{"compound": "Sr2PbS3", "space_group": "Immm", "method": "DFT-HSE06", "calculated Eg [eV]": 2.87}
{"compound": "CsLiCrTe3", "space_group": "P21/m", "method": "DFT-HSE06", "calculated Eg [eV]": 0.00}
{"compound": "orthorhombic BaNb2Xe5F22", "space_group": "Fmmm", "method": "DFT-HSE06", "calculated Eg [eV]": 4.71}
{"compound": "orthorhombic CuSe2O5 (copper(II) diselenite)", "space_group": "Pbcn", "method": "DFT-HSE06", "calculated Eg [eV]": 3.04}
{"compound": "C7H4Ag2O6S", "space_group": "C2/c", "method": "DFT-HSE06", "calculated Eg [eV]": 3.97}
{"compound": "monoclinic FrRbSnO3", "space_group": "C2/c", "method": "DFT-HSE06", "calculated Eg [eV]": 3.43}
{"compound": "triclinic AgCdCl6", "space_group": "P-1", "method": "DFT-HSE06", "calculated Eg [eV]": 1.55}
{"compound": "triclinic NiP2O7", "space_group": "P-1", "method": "DFT-HSE06", "calculated Eg [eV]": 1.12}
{"compound": "rhombohedral Th3AsN3", "space_group": "R-3", "method": "DFT-HSE06", "calculated Eg [eV]": 1.00}
{"compound": "cubic Rb2ZnSnF6", "space_group": "Fm-3m", "method": "DFT-HSE06", "calculated Eg [eV]": 4.48}
{"compound": "trigonal Sr2CaTe3", "space_group": "P-3m1", "method": "DFT-HSE06", "calculated Eg [eV]": 2.37}
{"compound": "monoclinic Ni3Ru2Ir4", "space_group": "C2/m", "method": "DFT-r2SCAN", "calculated Eg [eV]": 0.00}